First-principles data

Crystal	System	Functional	Remark	Result
reaction NiCp(NO)* → Ni(NO)* + (Cp)* on Ni/Si-terminated NiSi(111) precovered with 2.6 Si per nm²	in-plane cell area 1.16 nm²	harmonic transition-state theory on optB88-vdW//rev-vdW-DF2	the same calculation in rev-vdW-DF2 missed its lab check on clean surfaces' barriers; the path may rise further; only an estimate, as no saddle converged; may be too fast, as any rise to the separated fragments isn't counted	log10 of the reaction probability per collision from the gas (300 °C) 0.0
Pt diffusion along the coincidence interface of Cu(111) with N-terminated TiN(111)	matched at 4:3 surface cells, rotated by 30°, TiN strained by -2.4% and -2.4%	RPBE	the same calculation in r2SCAN missed its lab check; an idealized interface	activation energy including any defect formation (along [-101]) 1.33 eV; activation energy including any defect formation (along [1-21]) 1.33 eV; activation energy in the easiest direction minus the bulk's -0.72 eV; activation energy in the easiest direction minus the bulk's, plus the segregation energy -0.75 eV